Calculated properties

Within PBEsol, CdCuGa (space group No. 47) (biaxial ε∥ = -1.5%, (001) plane) (remark: doubtful) is found to have a direction-averaged in-plane stress σip (positive for tension) of -3.372 GPa. Within LDA, Cd4Hg2SeTe5 (space group No. 156) (biaxial ε∥ = -2.4%, (0001) plane) is found to have a calculated bandgap of 0.00 eV. ordered In0.5Ga0.5AlO3 (space group No. 146) (biaxial ε∥ = +2.4%, (0001) plane) was studied in PBE, where its lattice strain Δd/d0 of the (0001) planes equals -1.484 %. Within PET-OMat-S (machine-learned potential), SeZn (+1% biaxial strain in (001), no Poisson relaxation) is found to have an elastic strain energy of 1.795 meV per atom and a direction-averaged in-plane stress σip (positive for tension) of 1.186 GPa. Within rVV10, AlBNSb (space group No. 187) (constrained to the AlBNAs lattice) (remark: doubtful: it relaxed to a cell whose proportions differ from the given one's by over 8%; without LO-TO splitting) is found to have a highest Γ-point phonon frequency of 1140 cm^-1. Within PET-OMat-S (machine-learned potential), ordered Sn0.5Ge2.5Pb2 (space group No. 44) is found to have a K0 of 38 GPa. Within PBEsol, MgCu2-type Al2Er is found to have a calculated bandgap of 0.00 eV. rock-salt NiO (biaxial ε∥ = -2.4%, (001) plane) was studied in LDA (VWN) (remark: doubtful), where its D(E) averaged from about 0.2 eV below to about 0.2 eV above EF equals 0.955 states/eV per atom and its average Fermi velocity equals 4.082 10⁵ m/s. NaBiHf2O6 (space group Fm-3m) was studied in r2SCAN, where its E_form equals -2.78 eV/atom. Within WC, ordered Ta0.5Nb0.5N (space group No. 187) (uniaxial strain ε = +1% along [0001]) is found to have a D(E) averaged from about 0.2 eV below to about 0.2 eV above EF of 0.062 states/eV per atom. InNb6Pb (space group No. 200) (biaxial ε∥ = -3%, (001) plane) was studied in PBEsol, where its volume per atom equals 17.8 Å³ per atom. CaAuAs (space group P63/mmc) was studied in PBEsol, where its calculated bandgap equals 0.00 eV.